r2SCAN run on Rb2PdAsP (P21/m, #11), -2.4% isotropic strain within the (001) plane (remark: doubtful) finished: mean high-frequency relative permittivity = 6.768, zero-frequency electronic refractive index (directional average) = 2.602
EV93 run on Cd3SbClI2 (Pm) (remark: doubtful) finished: mean high-frequency relative permittivity = 5.248, zero-frequency electronic refractive index (directional average) = 2.291
r2SCAN run on CsBe4P3 (cesium beryllium phosphide) (P4/mmm, #123), under uniaxial strain of +2% in the [100] direction (remark: doubtful) finished: mean high-frequency relative permittivity = 7.360, zero-frequency electronic refractive index (directional average) = 2.713
r2SCAN run on Cs3Cu3As2 (cesium copper arsenide) (R-3m, #166) finished: mean high-frequency relative permittivity = 6.302, zero-frequency electronic refractive index (directional average) = 2.510
r2SCAN run on Cs2CaI4 (cesium calcium iodide) (I4/mmm, #139) finished: mean high-frequency relative permittivity = 2.936, zero-frequency electronic refractive index (directional average) = 1.713, birefringence Δn (ne − no) = -0.009
r2SCAN run on Cs3RhF6 (R-3) finished: mean high-frequency relative permittivity = 2.443, zero-frequency electronic refractive index (directional average) = 1.563, birefringence Δn (ne − no) = 0.005
PBEsol run on AuCNS (Pnnm, #58) (remark: doubtful) finished: mean high-frequency relative permittivity = 5.832, zero-frequency electronic refractive index (directional average) = 2.415
PBEsol run on SrCaMgAsSb (Cmc21, #36) (remark: doubtful) finished: mean high-frequency relative permittivity = 9.844, zero-frequency electronic refractive index (directional average) = 3.138
r²SCAN+D3(BJ) run on ScCuSe2 (scandium copper selenide) (P-421m, #113) (remark: doubtful) finished: mean high-frequency relative permittivity = 11.00, zero-frequency electronic refractive index (directional average) = 3.317
r²SCAN+D3(BJ) run on Sr3CaN2Br2 (R-3m, #166) finished: mean high-frequency relative permittivity = 4.782, zero-frequency electronic refractive index (directional average) = 2.187
r²SCAN+D4 run on Cu8SeO3 (F-43m, #216) (remark: doubtful) finished: mean high-frequency relative permittivity = 8.152, zero-frequency electronic refractive index (directional average) = 2.855
PBEsol run on GaAl2P2N (Imm2, #44) (remark: doubtful) finished: mean high-frequency relative permittivity = 9.482, zero-frequency electronic refractive index (directional average) = 3.079
PBEsol run on In4Si3GeO14 (P1) (remark: doubtful: the cell isn't fully relaxed) finished: mean high-frequency relative permittivity = 3.654, zero-frequency electronic refractive index (directional average) = 1.911
PBEsol run on CuCd2AlS4 (copper cadmium aluminum sulfide) (I-4, #82) (remark: doubtful) finished: mean high-frequency relative permittivity = 6.905, zero-frequency electronic refractive index (directional average) = 2.628
r2SCAN run on Na2LiO3 (Cm) finished: mean high-frequency relative permittivity = 2.393, zero-frequency electronic refractive index (directional average) = 1.547
r2SCAN run on SrAlGaS2Se2 (Ama2) finished: mean high-frequency relative permittivity = 4.857, zero-frequency electronic refractive index (directional average) = 2.204